{"compound": "LiLa2AuO2Se2", "space_group": "P-4m2", "system": "+2.4% (001) biaxial strain, out-of-plane dimension fixed", "method": "GGA-PBEsol", "remark": "doubtful", "mean high-frequency relative permittivity": 7.929, "n∞ (orientational average)": 2.816}
{"compound": "Be2Zn2TeSe3", "space_group": "Pm", "method": "r2SCAN+D3(BJ)-ATM", "mean high-frequency relative permittivity": 6.347, "n∞ (orientational average)": 2.519}
{"compound": "B4PAsSb2", "space_group": "Amm2", "method": "GGA-PBEsol", "remark": "doubtful", "mean high-frequency relative permittivity": 10.99, "mean phonon thermal conductivity κph at a temperature of 300 K [W/m-K]": 163.8, "lattice thermal conductivity (κxx + κyy + κzz)/3 at 300 K with one isotope per element [W/m-K]": 196.4, "n∞ (orientational average)": 3.315}
{"compound": "Be8SeO7", "space_group": "P3m1", "method": "GGA-PBEsol", "mean high-frequency relative permittivity": 3.762, "mean phonon thermal conductivity κph at a temperature of 300 K [W/m-K]": 20.58, "κ_lat ⊥ c at 300 K [W/m-K]": 18.43, "c-axis κ_lat at 300 K [W/m-K]": 24.89, "lattice thermal conductivity (κxx + κyy + κzz)/3 at 300 K with one isotope per element [W/m-K]": 21.19, "n∞ (orientational average)": 1.940}
{"compound": "LuGaAl2S6", "space_group": "R3m", "method": "GGA-PBEsol", "remark": "doubtful", "mean high-frequency relative permittivity": 6.154, "n∞ (orientational average)": 2.481}
{"compound": "KLaHf2O6", "space_group": "C2/m", "method": "r²SCAN", "mean high-frequency relative permittivity": 3.129, "n∞ (orientational average)": 1.769}
{"compound": "MgCdZn2Se4", "space_group": "Amm2", "method": "GGA-PBEsol", "remark": "doubtful", "mean high-frequency relative permittivity": 6.790, "n∞ (orientational average)": 2.606}
{"compound": "GaAlTe3", "space_group": "Cc", "method": "GGA-PBEsol", "remark": "doubtful", "mean high-frequency relative permittivity": 10.14, "n∞ (orientational average)": 3.184}
{"compound": "orthorhombic silver aluminum oxide", "method": "SOGGA", "remark": "doubtful", "mean high-frequency relative permittivity": 4.500, "n∞ (orientational average)": 2.121}
{"compound": "AgScGeO4", "space_group": "I-4", "system": "on the lattice of AgAlGeO4", "method": "r2SCAN+D3(BJ)", "mean high-frequency relative permittivity": 3.477, "n∞ (orientational average)": 1.865, "double refraction (ne − no)": -0.047}
{"compound": "Cs4Na4PoTe3", "space_group": "I4mm", "method": "GGA-PBEsol", "mean high-frequency relative permittivity": 4.594, "n∞ (orientational average)": 2.143}
{"compound": "Li2CaMgBr6", "space_group": "R3", "method": "r2SCAN+D3(BJ)", "mean high-frequency relative permittivity": 3.187, "n∞ (orientational average)": 1.785, "double refraction (ne − no)": 0.004}
{"compound": "Mg3MoO6", "space_group": "R3", "method": "AM05", "mean high-frequency relative permittivity": 4.574, "n∞ (orientational average)": 2.139, "double refraction (ne − no)": -0.024}
{"compound": "Al5NP3As", "space_group": "Imm2", "method": "GGA-PBEsol", "remark": "doubtful", "mean high-frequency relative permittivity": 8.907, "mean phonon thermal conductivity κph at a temperature of 300 K [W/m-K]": 18.83, "lattice thermal conductivity (κxx + κyy + κzz)/3 at 300 K with one isotope per element [W/m-K]": 18.83, "n∞ (orientational average)": 2.984}
{"compound": "Ba2SrO3", "space_group": "P-3m1", "method": "EV93", "mean high-frequency relative permittivity": 3.920, "n∞ (orientational average)": 1.980, "double refraction (ne − no)": 0.001}
{"compound": "LaY3Pd4O10", "space_group": "Pm", "method": "r²SCAN", "mean high-frequency relative permittivity": 6.552, "n∞ (orientational average)": 2.560}
{"compound": "SrPb4SeS4", "space_group": "Imm2", "method": "r²SCAN", "mean high-frequency relative permittivity": 11.15, "n∞ (orientational average)": 3.339}
{"compound": "MgSbO3", "space_group": "R-3", "system": "lattice fixed to that of MgBiO3", "method": "DFT-LDA", "mean high-frequency relative permittivity": 5.595, "n∞ (orientational average)": 2.365, "double refraction (ne − no)": -0.072}
{"compound": "double perovskite Cs2NaInBr6", "method": "PBEsol+D3(BJ)", "mean high-frequency relative permittivity": 3.378, "n∞ (orientational average)": 1.838, "double refraction (ne − no)": 0.000}
{"compound": "lithium hexafluoroniobate", "space_group": "C2/m", "method": "r²SCAN", "mean high-frequency relative permittivity": 2.129, "n∞ (orientational average)": 1.459}
{"compound": "K2SeO3", "space_group": "P-3m1", "method": "GGA-PBEsol", "mean high-frequency relative permittivity": 2.647, "n∞ (orientational average)": 1.627, "double refraction (ne − no)": -0.058}
{"compound": "Sr3VBiO8", "space_group": "R3m", "method": "PBEsol+U", "mean high-frequency relative permittivity": 4.151, "n∞ (orientational average)": 2.037, "double refraction (ne − no)": -0.046}
{"compound": "Cd3ZnS4", "space_group": "R3m", "method": "r2SCAN+D4", "mean high-frequency relative permittivity": 5.510, "n∞ (orientational average)": 2.347}
{"compound": "MgZnSi2P4", "space_group": "I-4", "method": "GGA-PBEsol", "remark": "doubtful", "mean high-frequency relative permittivity": 9.909, "n∞ (orientational average)": 3.148}